Simulation summary

When VWO5 (space group Pmma) is calculated with PBE, the density is 6.585 g/cm³, the mean distance to the nearest neighbour is 1.893 Å, the lattice constant a is 6.903 Å, the lattice constant b is 3.745 Å, the lattice constant c is 6.141 Å and the mean distance from the V site to its 6 nearest neighbours is 1.927 Å. When monoclinic YGa$_{2}$AlN$_{4}$ (space group Pm) is calculated with PET-OMAD-S (machine-learned potential), the shear modulus (Hill average) is 61.63 GPa and the Young's modulus (Hill average) is 163.3 GPa. We ran LDA (VWN) on V4CN3 (space group Cmmm) (on the lattice of Nb4CN3) and found that its theoretical band gap is 0.00 eV. We ran SevenNet-0 (machine-learned potential) on trigonal YAl$_{2}$Si$_{2}$ (space group P-3m1) (at 6 GPa) and found that its lowest optical phonon at the zone centre (negative if imaginary) is 133.2 cm⁻¹. We ran PBEsol on monoclinic In$_{2}$AuSb$_{3}$ (space group Cm) (P1 site ordering) and found that its volume is 32.5 Å³ per atom. We ran MEAM (force field) on orthorhombic TiNiAl$_{4}$ (space group Amm2) (shear strain of +4.5% between the [100] and [001] directions) and found that its energy relative to the unstrained cell is 6.006 meV/atom and its shear stress is 2.855 GPa. When rhombohedral K$_{4}$InTaCl$_{12}$ (space group R-3m) is calculated with HSE06@PBE, the theoretical smallest direct gap is 3.259 eV. When diamond (C) is calculated with PBEsol, the theoretical band gap is 4.06 eV. Experimentally, it has a band gap of 5.4 eV (diamond, 298 K). We ran PBEsol on tetragonal YScV$_{2}$Si$_{4}$S$_{4}$ (space group I4mm) ((001) plane strained biaxially by +2.4%, remaining dimensions unchanged) and found that its theoretical band gap is 0.00 eV. We ran r²SCAN+SOC on trigonal InAlNSb (space group P3m1) (ε_[0001] = -1%, uniaxial) and found that its volume is 21.5 Å³ per atom. We ran PBEsol on tetragonal Zr$_{4}$CAs$_{4}$ (space group I4/mmm) and found that its volume is 25.7 Å³ per atom. When tetragonal LiAuSb (space group P4/nmm) (-2% isotropic strain within the (100) plane) is calculated with r²SCAN, the volume is 21.8 Å³ per atom. When rhombohedral K$_{4}$CrPtF$_{12}$ (space group R-3m) ((0001) plane strained biaxially by +1.5%, remaining dimensions unchanged) is calculated with PBE, the net moment is 0.11 μB per atom. We ran PBE on rutile VO$_{2}$ (+2.4% isotropic strain within the (001) plane) and found that its density of states within about 0.2 eV of the Fermi level is 0.554 states/eV per atom, its spin polarisation near the Fermi level is 92.73 %, its largest spin moment on one atom is 0.840 μB, its energy relative to the unstrained cell is 13.65 meV/atom and its mean in-plane stress, positive in tension is 8.783 GPa. We ran GFN1-xTB (tight binding) on a freestanding sheet of Ge and found that its lowest optical phonon at the zone centre (negative if imaginary) is -85.06 cm⁻¹. We ran PBEsol on monoclinic GaAlNP (space group Cm) and found that its energy of formation is -0.58 eV per atom.